| Formula | Symmetry | Case | Functional | Remark | Result |
|---|---|---|---|---|---|
| rhombohedral CrPC | R-3m, #166 | under an applied pressure of 3 GPa | r2SCAN+rVV10 | - | density of states within about 0.2 eV of the Fermi level 0.482 states/eV per atom |
| ZrSi2 | Cmcm | +1% biaxial strain in the (001) plane | vdW-DF2 | - | density of states within about 0.2 eV of the Fermi level 0.300 states/eV per atom; energy relative to the unstrained cell 2.234 meV/atom; mean in-plane stress, positive in tension 1.921 GPa |
| rhombohedral ordered Zr0.25Ti0.75N | R-3m, #166 | (0001)-plane biaxial strain: +1.5% | DFT (LDA) | - | density of states within about 0.2 eV of the Fermi level 0.417 states/eV per atom |
| tetragonal Pt2Cu3Al5 | P4/mmm, #123 | - | DFT-PBEsol | doubtful: the k-mesh, or the interpolation on it, may be too coarse | density of states within about 0.2 eV of the Fermi level 0.295 states/eV per atom |
| monoclinic Ba2BiPbO6 | C2/m, #12 | - | DFT-r2SCAN | - | density of states within about 0.2 eV of the Fermi level 0.093 states/eV per atom |
| CsCl-type TiFe | - | - | DFT-PBEsol | doubtful | density of states within about 0.2 eV of the Fermi level 0.282 states/eV per atom; mean Fermi velocity 4.226 10⁵ m/s |
| NiAl7 | C2/m | -0.75% biaxial strain in the (001) plane | DFT-PBE | doubtful: the k-mesh, or the interpolation on it, may be too coarse | density of states within about 0.2 eV of the Fermi level 0.399 states/eV per atom |
| TaNbCo6 | P-6m2 | +0.75% uniaxial strain along [11-20] | DFT-PBE | - | density of states within about 0.2 eV of the Fermi level 0.997 states/eV per atom; energy relative to the unstrained cell 0.638 meV/atom; uniaxial stress, positive in tension 2.319 GPa |
| trigonal MoRhNi2 | P3m1, #156 | - | vdW-DF-cx | - | density of states within about 0.2 eV of the Fermi level 1.288 states/eV per atom; mean Fermi velocity 2.640 10⁵ m/s |
| tetragonal Li2Mg3As2Te | P4/mmm, #123 | lattice parameters set to Li2Mg3As2Se values | DFT-PBE | - | density of states within about 0.2 eV of the Fermi level 0.262 states/eV per atom |
| monoclinic Mo2SbS2 | P21/m, #11 | -3% (001) biaxial strain, out-of-plane dimension fixed | RPBE | - | density of states within about 0.2 eV of the Fermi level 0.315 states/eV per atom |
| V6CN2 | P312 | on the lattice of Ta6CN2 | DFT-PBE | - | density of states within about 0.2 eV of the Fermi level 0.776 states/eV per atom |